Crystal; Space group; Method; Rigidity modulus [GPa]; Young's modulus [GPa]; Transverse contraction ratio; D_calc [g/cm³]; Bulk modulus [GPa]; Universal anisotropy index (5G_V/GR + KV/KR − 6)
AlFe4Nb; F-43m; r²SCAN; 95.5; 237; 0.24; 7.28; 153; 0.19
RuNiTi2; P4/mmm; r²SCAN; 76.7; 203; 0.32; 7.59; 193; 0.15
HgSrAs2O7; P-1; r²SCAN; 26.4; 70.6; 0.33; 5.89; 69.3; 0.71
L12 Ru3Nb; -; r²SCAN; 134; 349; 0.30; 11.3; 288; 0.66